{"compound": "a free-standing (110) film of 8 cation layers cut from polar orthorhombic (Pca21) Hf0.5Zr0.5O2", "system": "polar axis c, Hf and Zr in alternate planes, with 3 × (O added as a peroxide) on each face per 37 Å² cell", "method": "one-shot HSE06 on r2SCAN+rVV10 orbitals and geometries", "remark": "not checked against measurements; the k-mesh can miss a band edge", "IP (surface with the higher vacuum level) [eV]": 8.29, "ionization energy of the surface with the lower vacuum level [eV]": 7.88, "EA (higher-vacuum-level surface) [eV]": 4.23, "electron affinity (EA) on the lower-vacuum-level side [eV]": 3.82, "calculated energy band gap (counting any surface states) [eV]": 4.06}
{"compound": "substrate-free HfO₂ film 6 cation layers thick, cut parallel to the (010) plane of the monoclinic P21/c crystal", "system": "at -3% biaxial strain, bare", "method": "r2SCAN+rVV10", "remark": "the same calculation in HSE06 missed its lab check; the k-mesh can miss a band edge", "ionisation energy from the bulk band edge (mean of both faces) [eV]": 8.46}
{"compound": "isolated slab with 3 metal-atom layers built from bulk P42/nmc ZrO₂ in the (101) orientation", "system": "indexed on a 3.6 × 3.6 × 5.2 Å cell, with 4 × (O replaced by 2 F) on each face per 45 Å² cell", "method": "r2SCAN+rVV10", "remark": "the same calculation in HSE06 missed its lab check; it may have no barrier to the lower form; only metastable; the k-mesh can miss a band edge", "ionisation energy from the bulk band edge (mean of both faces) [eV]": 10.29}